MoMn$_{2}$Al in Fm$\bar{3}$m | vdW-DF2 | frequency of the lowest Γ-point optical mode (negative values denote imaginary frequencies): 173.4 cm-1